Computed values

| Compound | Symmetry | Method | Result |
|---|---|---|---|
| CeMn4S8 | R-3m, rhombohedral | r²SCAN | Mn–S nearest-neighbor distance 2.40 Å; Ce–S nearest-neighbor distance 2.74 Å |
| Sr3Ge5 | Cmcm, orthorhombic | r²SCAN | shortest Ge–Ge bond length 2.60 Å; Sr–Ge nearest-neighbor distance 3.18 Å |
| La3Mg7In4 | C2/m, monoclinic | r²SCAN | Mg–In nearest-neighbor distance 2.86 Å; La–Mg nearest-neighbor distance 3.43 Å; La–In nearest-neighbor distance 3.45 Å |
| Ni9CuGa2 | P4/mmm, tetragonal | r²SCAN | Ni–Cu nearest-neighbor distance 2.47 Å; shortest Ni–Ni bond length 2.47 Å; Ni–Ga nearest-neighbor distance 2.50 Å |